Q: What does DFT-PBEsol give for monoclinic Sn₂Si₃Ge₅ in #8?
A: The length of lattice vector a is 7.057 Å, the lattice parameter b is 20.31 Å and the cell parameter along the c axis is 4.065 Å.

Task: estimate the PET-OMat-S (machine-learned potential) result for orthorhombic In₂GaP₃(010) in #44 (18.2 Å slab).
Answer: surface energy γ 0.62 J/m²